Task: estimate the PBEsol result for LiLuZn (space group P-62m).
Answer: heat of formation -0.14 eV per atom

Task: estimate the PET-OMAD-S (machine-learned potential) result for LaNa2CsCl6 (space group R3, No. 146).
Answer: heat of formation -1.98 eV per atom

Q: What does PET-OMat-S (machine-learned potential) give for ScBiS (space group P4/nmm)?
A: The heat of formation is -0.88 eV per atom.

Task: estimate the PBEsol result for CaTa2O6 (space group C2/m).
Answer: heat of formation -3.04 eV per atom

Task: estimate the SevenNet-l3i5 (machine-learned potential) result for RhSc4Mg3 (space group P4/mmm, No. 123).
Answer: heat of formation -0.30 eV per atom

Task: estimate the LDA result for MgSc2Se4 (space group I-42m).
Answer: heat of formation -1.32 eV per atom

Task: estimate the r²SCAN result for Sn4NiPd (space group P4/mmm, No. 123).
Answer: heat of formation -0.23 eV per atom

Task: estimate the LDA result for Nb2TaS2Se4 (space group P3m1, No. 156).
Answer: heat of formation -0.97 eV per atom

Task: estimate the PBEsol result for ordered Mg0.25Zn0.75O (space group R3m, No. 160).
Answer: heat of formation -1.76 eV per atom

Q: What does HSE06 give for VNbHfSrO8 (space group Cm, No. 8)?
A: The heat of formation is -2.99 eV per atom.

Q: What does r²SCAN give for Sc2HfN2 (space group Immm)?
A: The heat of formation is -1.68 eV per atom.

Task: estimate the PET-MAD-S 1.6+D3(BJ) (machine-learned potential) result for SrAlGaPo4 (space group I222).
Answer: heat of formation -0.68 eV per atom

Task: estimate the TM result for AlSr3O (space group Pm-3m, No. 221).
Answer: heat of formation -1.18 eV per atom

Q: What does LDA give for Ni8CrV (space group P4/m, No. 83)?
A: The heat of formation is -0.12 eV per atom.

Q: What does optPBE-vdW give for Cu2Mg2Ba3P4 (space group P-3m1, No. 164)?
A: The heat of formation is -0.93 eV per atom.

Q: What does r2SCAN+rVV10+SOC give for Pd3TeS3Se2 (space group P3m1)?
A: The heat of formation is -0.31 eV per atom.

Q: What does HSE06 give for SnPb6Se7 (space group R-3m, No. 166)?
A: The heat of formation is -0.58 eV per atom.

Q: What does rev-vdW-DF2 give for ScPt2Sn (space group I4/mmm)?
A: The heat of formation is -0.80 eV per atom.

Task: estimate the PBEsol result for PtIrSi (space group F-43m).
Answer: heat of formation -0.69 eV per atom

Q: What does PBEsol give for ordered Zn0.4Hg0.6S0.2Te0.8 (space group Cm, No. 8)?
A: The heat of formation is -0.26 eV per atom.

Task: estimate the r2SCAN+SOC result for ordered Ga0.6In0.4Bi (space group I-4m2, No. 119).
Answer: heat of formation -0.02 eV per atom

Task: estimate the LDA result for P2SSe2 (space group C2/m, No. 12).
Answer: heat of formation -0.07 eV per atom

Q: What does revTPSS give for Nb3Ta2Zr (space group P4/mmm, No. 123)?
A: The heat of formation is 0.04 eV per atom.

Q: What does HSE06 give for Ca3Zn2Ga (space group P4/mmm)?
A: The heat of formation is -0.27 eV per atom.

Task: estimate the vdW-DF2 result for ordered IrAsTe0.25Se0.75 (space group R3, No. 146).
Answer: heat of formation -0.35 eV per atom

Task: estimate the BEEF-vdW result for Zn3Pt3Zr2Hf (space group Amm2, No. 38).
Answer: heat of formation -0.77 eV per atom

Q: What does LDA give for CrSn2 (space group I4/mmm)?
A: The heat of formation is 0.45 eV per atom.

Q: What does LDA give for GaCo2Ge2 (space group P-3m1, No. 164)?
A: The heat of formation is -0.23 eV per atom.

Task: estimate the r2SCAN+rVV10 result for Ga3AsN2 (space group Cmc21).
Answer: heat of formation -0.44 eV per atom

Task: estimate the r²SCAN result for NiZr4Si (space group I422, No. 97).
Answer: heat of formation -0.53 eV per atom

Task: estimate the LDA result for PbMg2GeAs4 (space group I-4, No. 82) (remark: doubtful: it includes the strain energy of another functional's geometry).
Answer: heat of formation -0.17 eV per atom

Task: estimate the r2SCAN+SOC result for Y4AsS3 (space group I4/mmm, No. 139).
Answer: heat of formation -2.21 eV per atom